Simulation summary

We ran PBE on ordered In0.4Ga0.6Sb (R3m, no. 160) ((0001)-plane biaxial strain: -1%) and found that its lattice parameter a is 4.472 Å, its c-axis length is 55.66 Å, its density is 5.413 g/cm3, its mean NN distance is 2.719 Å, its minimum first-shell distance around Ga is 2.687 Å and its d_max from Ga to its first coordination shell is 2.723 Å.
We ran PBEsol on NiPt2Fe (P4/mmm, no. 123) and found that its average volume per atom is 13.2 Å3/atom.
We ran vdW-DF-C09 on sobolevskite (BiPd) (P6_3/mmc, no. 194) (constrained to the PdTe lattice) and found that its DOS near EF (about ±0.2 eV) is 0.434 states/eV per atom and its avg. Fermi velocity vF is 8.961 10⁵ m/s.
We ran PBE on yttrium sesquioxide (P6/mmm, no. 191) (starting from the P321 structure) and found that its density is 4.004 g/cm3, its mean NN distance is 2.298 Å, its lattice parameter a is 5.952 Å, its c-axis length is 3.053 Å and its shortest interatomic distance involving Y is 2.298 Å. Experiment gives Y2O3 (Ia-3) a density of 5.01 g/cm³ (theoretical density).
We ran WC on a sheet of Re2S3Se and found that its DOS near EF (about ±0.2 eV) is 0.249 states/eV per atom.
We ran PBEsol on BaAg2O2 (I41/amd) (on the lattice of SrAg2O2) and found that its minimum optical phonon frequency ω_min at the Γ point (imaginary modes negative) is 19.69 cm-1.
We ran r2SCAN on an isolated sheet of ZnGeBr6 (constrained to the CdGeBr6 lattice) and found that its conduction band minimum below the vacuum level is 5.57 eV.
When SeMoO6 (P4/mmm) is calculated with PET-MAD-S 1.6 (machine-learned potential), the K0 is 166 GPa.
We ran RPBE on Al2CoRh (P4/mmm, no. 123) (uniaxially strained by +1.5% along [100], zero transverse strain) (remark: without LO-TO splitting) and found that its top zone-centre optical mode is 360 cm-1.
When ordered Sc0.5In0.5N (P4/mmm, no. 123) (uniaxially strained by +3% along [001], zero transverse strain) is calculated with PBE (remark: without LO-TO splitting), the top zone-centre optical mode is 444 cm-1.
When AlGa5P6 (P3m1, no. 156) is calculated with HSE06@PBE, the calculated minimum direct energy gap is 2.143 eV.
When Cd2SSe (P3m1) is calculated with vdW-DF-C09, the electron band mass is 0.08 mₑ.